First-principles data

At the DFT-PBEsol level, Ca1 Cu1 Ir1 Si2 in I4̄m2 shows a cell volume per atom of 16.1 Å³/atom. According to DFT (LDA), Ag1 Be1 O4 V1 in I4̄ has a CBM effective mass of 1.74 mₑ. According to DFT-r2SCAN, Ag2 Ga2 Se1 Te3 in C2 has a heat of formation of -0.38 eV per atom. At the PET-OMat-S (machine-learned potential) level, Cd1 Hf1 N2 in I4₁/amd (lattice parameters set to MgHfN₂ values) (remark: without LO-TO splitting) shows a top zone-centre optical mode of 602 cm-1. According to r2SCAN+D3(BJ)-ATM, Hg1 Pt4 in R3̄m has an electronic density of states near the Fermi level (within about 0.2 eV) of 1.254 states/eV per atom. At the DFT-r2SCAN level, Al2 Ga1 N5 Sc2 in R3m shows a calculated band gap E_g of 1.07 eV. At the DFT-r2SCAN level, Ag2 Ir5 in I4/mmm shows a cell volume per atom of 15.0 Å³/atom. At the DFT-HSE06 level, TaWMo4 in Cmmm shows a calculated band gap E_g of 0.00 eV. At the r2SCAN+D3(BJ) level, ScSb2Se2S2Br in C2/m (+1% uniaxial strain along [010]) shows a length of lattice vector a of 12.49 angstrom, a unit-cell parameter b of 3.842 angstrom, a unit-cell edge length c of 9.339 angstrom, a ρ of 4.895 g cm⁻³, an average distance from each atom to its closest neighbor of 2.690 angstrom and a d_min(Se–first shell) of 2.683 angstrom. At the DFT-PBEsol level, Ca1 O12 Pb2 Sn2 Sr3 in P1 shows a heat of formation of -2.06 eV per atom. According to DFT-HSE06, Ag1 Ca1 Sb1 in P6₃mc has a calculated minimum vertical band gap of 1.081 eV. At the DFT-HSE06 level, MgHgZnSe3 in P3m1 (-2% biaxial strain in the (11-20) plane) shows a calculated band gap E_g of 1.18 eV. According to DFT-PBEsol, A15 Cr₃Ge (biaxially strained by -4.5% in the (111) plane) has a calculated band gap E_g of 0.00 eV. In experiments on unstrained Cr3Ge (A15, Pm-3n), the band gap is 0 eV (a metal, no gap). At the SevenNet-0 (machine-learned potential) level, Ca1 O8 P2 Zr1 in P3̄m1 (remark: without LO-TO splitting) shows a top zone-centre optical mode of 1168 cm-1. According to HSEsol+SOC, BaIn2Ga2 in I4/mmm (at 4 GPa) has a min. optical phonon freq. at Γ (imag. as negative) of 27.59 cm-1. According to r2SCAN+rVV10, Ag1 Al1 Co2 in P3m1 (+1% axial strain in the [11̄00] direction) has a net magnetic moment μ of 0.91 μB/atom.